With LDA, we obtain for a CuInP₂S₆-type monolayer of AgScP₂Se₆ (relaxed from a polar start, dipole pointing up) (remark: the same calculation in r2SCAN+rVV10 missed its lab check; it has no polar well) a vertical position of the mobile cation relative to the layer centre (positive up) of -0.001 Å.